Simulation summary

According to DFT-HSE06, Cr5Cu (P2/m) has a N(E) within ~0.4 eV of EF of 0.626 states/eV per atom. According to DFT-r2SCAN, HfZrCuZn (P4mm) has a volumetric mass density of 9.451 g/cm^3, a mean nearest-neighbour distance of 2.797 Å, a unit-cell edge length a of 3.219 Å, a length of lattice vector c of 6.761 Å and an avg. NN distance at the Cu site (14 neighbors) of 3.011 Å. At the DFT-r2SCAN level, BaSrZn (F-43m) shows a calculated electronic band gap of 0.0 eV. At the DFT-HSE06 level, CaCuSn (P4/nmm) shows a volume of 24 Å³/atom. At the r2SCAN+SOC level, VPtAl (F-43m) (remark: doubtful: the gap is so narrow that the bands may be crossed or inverted) shows a calculated electronic band gap of 0.1 eV. At the rVV10 level, ordered GaInTe2.5Se0.5 (Cm) (remark: without LO-TO splitting) shows a maximum zone-center phonon frequency (no LO-TO splitting) of 227 cm-1. At the SevenNet-0 (machine-learned potential) level, In4NPAs2 (P3m1) (+3% biaxial strain in the (10-10) plane) shows a strain energy Es of 10.22 meV/atom and an average of the two in-plane principal stresses (tension taken as positive) of 2.175 GPa. At the DFT-r2SCAN level, YLuZrP3 (Cmcm) shows a volume of 21 Å³/atom. At the DFT-HSE06 level, Mo2SnPbO8 (P21) shows a volume of 18 Å³/atom. According to rVV10, MoZr2Se3Te3 (Cm) (remark: not the ground state) has a min. optical phonon freq. at Γ (imag. as negative) of 58.50 cm-1. At the DFT-PBEsol level, zinc-blende magnesium selenide (+2.4% biaxial strain in the (111) plane) shows a strain energy Es of 7.494 meV/atom and an average of the two in-plane principal stresses (tension taken as positive) of 1.909 GPa. At the DD-r2SCANH level, Pb4Sn2SeTe5 (P3m1) shows a calculated electronic band gap of 0.8 eV.